Calculated properties

wurtzite AlN (P63mc), O on N's site next to a vacancy of Al, charge 0, spin 1, about Cs symmetry, nucleus: Al with 4 N at 1.87 to 1.89 Å, 1.87 Å from the atom with the most spin, mean of 2 alike, the lower in isotropic coupling's size of 2 such / HSE (remark: the sign means little, as η is near 1) / ²⁷Al quadrupolar coupling constant: 2.65 MHz / η_Q: 0.91
alpha-alumina, As incorporated on the O sublattice, charge 0, spin 1/2, about C2 symmetry, nucleus: Al with 5 O at 1.76 to 2.17 Å and 1 As at 2.15 Å, 2.15 Å from the atom with the most spin, mean of 2 alike / DD-PBE0 on HSE06 geometries / ²⁷Al quadrupolar coupling constant: -19.0 MHz / net spin within the atom's Voronoi cell: 0.004 electrons